Computed values

At the DFT (r2SCAN) level, Cs2K2ZnIn2As4 [Pccm] shows a density of 4.30 g/cm3, an energy relative to the most stable decomposition products of 39 meV atom⁻¹ and a cohesive energy (E<sub>coh</sub>) of 2.46 eV atom⁻¹. At the DFT (r2SCAN) level, tetragonal Lu<sub>5</sub>Ta<sub>2</sub>N<sub>5</sub> [I4/mmm, No. 139] shows a density of 12.63 g/cm3, an energy relative to the most stable decomposition products of 73 meV atom⁻¹, a cohesive energy (E<sub>coh</sub>) of 6.78 eV atom⁻¹ and a density of states at the Fermi level of 0.38 per eV per atom. According to DFT (r2SCAN), hexagonal NaGaSiO<sub>4</sub> [P6<sub>3</sub>, No. 173] has a B<sub>0</sub> of 54 GPa. According to r2SCAN+rVV10, orthorhombic Sc<sub>2</sub>VO<sub>5</sub> [Cmc2<sub>1</sub>, No. 36] (remark: the magnetic order is undecided) has a net magnetization of 0.0 μ_B/atom. According to DFT (r2SCAN), rhombohedral Sr<sub>3</sub>SiN<sub>3</sub> [R-3, No. 148] has a formation energy per atom of -1.0 eV atom⁻¹. At the r2SCAN+rVV10 level, orthorhombic RhPd<sub>3</sub>SnTe [Pmn2<sub>1</sub>, No. 31] shows a formation energy per atom of -0.4 eV atom⁻¹. According to hybrid DFT (HSE06), LiTlO2 [I41/amd] has a computed direct band gap of 2.55 eV and a computed E<sub>g</sub>^SOC of 1.23 eV. At the DFT (r2SCAN) level, TlMg7ScSi7F48 [P1] shows a net magnetization of 0.0 μ_B/atom.